{"compound": "SrPtNiGa2", "space_group": "P4/nmm", "system": "neutral Ga vacancy (4-fold site), 30-atom cell", "method": "r2SCAN+SOC", "density of states within about 0.4 eV of the Fermi level [states/eV per atom]": 0.495}
{"compound": "ZrTiAs2", "space_group": "P-3m1", "system": "(11-20)-oriented surface, slab thickness = 9.2 Å", "method": "r2SCAN", "work function [eV]": 4.08}
{"compound": "zirconium titanate", "space_group": "I41md", "system": "(110)-oriented surface, slab thickness = 9.4 Å", "method": "BLYP", "remark": "doubtful: it includes the strain energy of another functional's geometry", "surface energy [J/m²]": 0.62}
{"compound": "InBiO2", "space_group": "R-3m", "system": "(10-10)-oriented surface, slab thickness = 8.7 Å", "method": "HSE06", "work function [eV]": 3.68}